Computed values

crystal  symmetry  case  theory  remark  result
trigonal TiMo₃Se₄Te₄  P3m1  (0001) in-plane biaxial strain of +1%  SCAN  -  electronic density of states near the Fermi level (within about 0.4 eV) 0.289 states/eV per atom
defect pyrochlore CsW₂O₆  -  (001) in-plane biaxial strain of -1%  PW91  -  electronic density of states near the Fermi level (within about 0.4 eV) 0.505 states/eV per atom
ScTaNi2Ga2  Pmc21  -  r2SCAN  -  electronic density of states near the Fermi level (within about 0.4 eV) 0.665 states/eV per atom
Ti3C2Si  P63/mmc  -  PBEsol  -  electronic density of states near the Fermi level (within about 0.4 eV) 0.304 states/eV per atom
trigonal GaVC₂  P3m1  -  LDA  doubtful: the average over energy may be far from the value at the Fermi level itself, and can even change the other way  electronic density of states near the Fermi level (within about 0.4 eV) 0.367 states/eV per atom
Sr2Pd5Cd5  P-6m2  +1.2% biaxial strain in the (0001) plane  PBE  -  electronic density of states near the Fermi level (within about 0.4 eV) 0.416 states/eV per atom; E_strain 1.974 meV atom⁻¹; average in-plane normal stress (+ tensile, − compressive) 1.229 GPa
orthorhombic ordered W₀.₅Mo₀.₅PI  Pmc2₁  at 4 gigapascals  LDA  -  electronic density of states near the Fermi level (within about 0.4 eV) 0.578 states/eV per atom
trigonal ordered Hf₀.₂Ti₀.₈S₀.₆Se₁.₄  P3m1  (0001) in-plane biaxial strain of +1.2%  r²SCAN+D3(BJ)  doubtful  electronic density of states near the Fermi level (within about 0.4 eV) 0.181 states/eV per atom
monoclinic Hf₂Ti₄C₃N₃  Cm  -  rVV10  -  electronic density of states near the Fermi level (within about 0.4 eV) 0.314 states/eV per atom
orthorhombic HfNb₃Ge₄  Pmmn  -  r2SCAN  -  electronic density of states near the Fermi level (within about 0.4 eV) 0.459 states/eV per atom
orthorhombic TiV₃O₈  Immm  -  r2SCAN  -  electronic density of states near the Fermi level (within about 0.4 eV) 0.443 states/eV per atom; spin polarisation of the electronic states near the Fermi level 99.79 %; maximum atom-resolved spin moment 0.879 μB
Ge7C  C2/m  +1.5% biaxial strain in the (001) plane  optB88-vdW  -  electronic density of states near the Fermi level (within about 0.4 eV) 0.127 states/eV per atom
hexagonal ordered Hf₀.₅Zr₀.₅N  P6̄m2  -1% [0001] uniaxial strain  r2SCAN  -  electronic density of states near the Fermi level (within about 0.4 eV) 0.237 states/eV per atom; E_strain 2.034 meV atom⁻¹; uniaxial stress (tension positive) -5.426 GPa
hexagonal ordered NbS₀.₅Se₁.₅  P6̄m2  -  LDA  doubtful  electronic density of states near the Fermi level (within about 0.4 eV) 0.720 states/eV per atom
Fe3RhCo2  Pmma  -  LDA  -  electronic density of states near the Fermi level (within about 0.4 eV) 0.903 states/eV per atom; spin polarisation of the electronic states near the Fermi level -56.36 %; maximum atom-resolved spin moment 2.932 μB
monoclinic ordered PtGe₀.₁₂₅Si₀.₈₇₅  Pm  biaxially strained by +2.4% in the (001) plane, cell otherwise fixed  vdW-DF-cx  -  electronic density of states near the Fermi level (within about 0.4 eV) 0.280 states/eV per atom
tetragonal Hf₂ZrNbS₈  P4̄2m  at 5 gigapascals  PBE  doubtful  electronic density of states near the Fermi level (within about 0.4 eV) 0.355 states/eV per atom
hexagonal Ta₅N₆  P6₃/mcm  -  PBEsol  doubtful  electronic density of states near the Fermi level (within about 0.4 eV) 0.274 states/eV per atom
monoclinic Co₃Ni₂Si₁₀  C2/m  (001) in-plane biaxial strain of -3%  PBEsol  -  electronic density of states near the Fermi level (within about 0.4 eV) 0.194 states/eV per atom; E_strain 23.32 meV atom⁻¹; average in-plane normal stress (+ tensile, − compressive) -10.21 GPa
orthorhombic TaCuAl  Amm2  at 6 gigapascals  BLYP  -  electronic density of states near the Fermi level (within about 0.4 eV) 0.558 states/eV per atom
monoclinic ordered Hf₀.₅Zr₀.₅NbO₄  P2/m  -  PBE  doubtful  electronic density of states near the Fermi level (within about 0.4 eV) 0.638 states/eV per atom
rhombohedral Ti₈C₅  R3̄m  at 8 gigapascals  revPBE  -  electronic density of states near the Fermi level (within about 0.4 eV) 0.486 states/eV per atom
NbRu2IrO8  Imm2  at 5 GPa  r²SCAN+D3(BJ)-ATM  -  electronic density of states near the Fermi level (within about 0.4 eV) 0.448 states/eV per atom
ZrFe4Al8  I4/mmm  spins ferromagnetic  LAK  -  electronic density of states near the Fermi level (within about 0.4 eV) 0.436 states/eV per atom; spin polarisation of the electronic states near the Fermi level -21.84 %; maximum atom-resolved spin moment 2.092 μB